- PtFe₃ in R3̄m: DFT-r2SCAN average net Bader charge per Fe atom 0.34 e, average net Bader charge per Pt atom -1.02 e
- Lu₂Na₂B₂TeO₁₀ in P2₁/c: DFT-r2SCAN average net Bader charge per Na atom 0.89 e, average net Bader charge per Lu atom 2.27 e, average net Bader charge per B atom 2.41 e, average net Bader charge per Te atom 3.43 e, average net Bader charge per O atom -1.46 e
- ScMg2Cu3 in P4/mmm: DFT-r2SCAN average net Bader charge per Sc atom 1.50 e, average net Bader charge per Mg atom 1.54 e, average net Bader charge per Cu atom -1.53 e
- AlLiS₂ in Pna2₁: DFT-r2SCAN average net Bader charge per Li atom 0.89 e, average net Bader charge per Al atom 2.36 e, average net Bader charge per S atom -1.62 e
- Pd₁₀CaBa in Pmmm: DFT-r2SCAN average net Bader charge per Ba atom 1.30 e, average net Bader charge per Ca atom 1.48 e, average net Bader charge per Pd atom -0.28 e
- BiPbCsTe₃ in P2₁/m: r2SCAN+rVV10 average net Bader charge per Cs atom 0.77 e, average net Bader charge per Pb atom 0.48 e, average net Bader charge per Bi atom 0.87 e, average net Bader charge per Te atom -0.71 e
- Zn₆PtMg₂ in P3̄m1: DFT-r2SCAN average net Bader charge per Mg atom 1.59 e, average net Bader charge per Pt atom -2.14 e, average net Bader charge per Zn atom -0.17 e
- AuKO₂ in Cmcm: DFT-r2SCAN average net Bader charge per K atom 0.86 e, average net Bader charge per Au atom 1.08 e, average net Bader charge per O atom -0.97 e
- ScNa₄SbO₆ in C2: DFT-r2SCAN average net Bader charge per Na atom 0.86 e, average net Bader charge per Sc atom 2.08 e, average net Bader charge per Sb atom 2.95 e, average net Bader charge per O atom -1.41 e
- C₃₂H₁₆I₂N₈Sn in P1̄: r2SCAN+rVV10 average net Bader charge per Sn atom 2.19 e, average net Bader charge per C atom 0.27 e, average net Bader charge per N atom -1.35 e, average net Bader charge per H atom 0.07 e, average net Bader charge per I atom -0.54 e
- NbPbRbS₄ in P2₁/m: r2SCAN+rVV10 average net Bader charge per Rb atom 0.84 e, average net Bader charge per Pb atom 1.14 e, average net Bader charge per Nb atom 1.91 e, average net Bader charge per S atom -0.97 e
- PdYP in Pnma: DFT-r2SCAN average net Bader charge per Y atom 1.75 e, average net Bader charge per Pd atom -0.52 e, average net Bader charge per P atom -1.23 e
- Dy₃NS₃ in Pnma: DFT-r2SCAN average net Bader charge per Dy atom 1.96 e, average net Bader charge per N atom -1.76 e, average net Bader charge per S atom -1.37 e
- Ni₁₇Y₂ in R3̄m: DFT-r2SCAN average net Bader charge per Y atom 1.77 e, average net Bader charge per Ni atom -0.21 e
- AgPdZrMg in F4̄3m: DFT-r2SCAN average net Bader charge per Mg atom 1.56 e, average net Bader charge per Zr atom 1.58 e, average net Bader charge per Pd atom -1.80 e, average net Bader charge per Ag atom -1.34 e
- LaSiP₃ in Pna2₁: DFT-r2SCAN average net Bader charge per La atom 1.73 e, average net Bader charge per Si atom 2.15 e, average net Bader charge per P atom -1.29 e